α-cristobalite SiO2(101) with 4.9 single silanols per nm², etch step (*O)2SiF2 + HCOOH(g) → (*O)SiF2(OCHO) + *OH (HCOOH breaking the Si-O back bond; once the site has reacted with 1 HF), 1.63 nm² cell | r²SCAN+rVV10 | zero-point correction to the activation barrier (from the adsorbed state) -0.01 eV | zero-point correction to the transition-state energy (relative to the separated reactants) 0.04 eV | zero-point correction to the adsorption energy before reaction 0.04 eV | zero-point correction to the reaction energy (from the separated reactants to the product) 0.04 eV
amorphous In-Ga-Zn oxide (In:Ga:Zn = 1:3:2), Zn atom (neighbours O at 1.90, 1.90 and 1.96 Å; nearest metal Zn at 2.74 Å; 2.41 Å from the defect) at an O vacancy (charge +2; the missing O was bonded to 1 In, 1 Ga and 1 Zn; nearest metals Zn at 2.4 Å, In at 2.9 Å, Ga at 3.2 Å, Ga at 3.3 Å and Ga at 3.4 Å) | DFT (r2SCAN) (remark: such values missed their lab check; a learned potential made the glass) | quadrupole coupling C_Q of ⁶⁷Zn 49.2 MHz | field-gradient asymmetry η 0.43